crystal, space group, system, method, result
Ge2ZrTiO6, P4mm, -, DFT (PBEsol), E_f -2.27 eV/atom
sodium orthoantimonate, "P-43n, no. 218", +1% biaxial strain in the (111) plane, r2SCAN meta-GGA, lattice parameter a 6.205 Å; density 3.543 g/cm^3; avg. NN distance rNN 2.057 Å; minimum distance from Sb to its nearest neighbors 1.892 Å; maximum first-shell bond length around antimony 1.893 Å
In3P2As, P3m1, -, GW (G0W0 from PBE), computed minimum direct band gap 0.676 eV
Al5Ni2Rh5Ti2, "P4mm, no. 99", -, SevenNet-l3i5 (machine-learned potential), bulk modulus K 191 GPa
ordered Ge1.5Si1.5N4, "Cc, no. 9", -1% biaxial strain in the (100) plane, PET-OMAD-S (machine-learned potential), elastic strain energy 2.690 meV atom⁻¹; mean in-plane stress σ∥ (positive = tensile) -3.826 GPa
Zr4O7Te, "Pmm2, no. 25", -, DFT (PBEsol), mean atomic volume 14.1 A^3/atom
MoNbTiSi6, "P2, no. 3", +1.2% biaxial strain in the (001) plane, PET-OMAD-S (machine-learned potential), mean atomic volume 14.0 A^3/atom
AlGa2As3, "Imm2, no. 44", -1% biaxial strain in the (001) plane, DFT (PBEsol), computed Eg 0.93 eV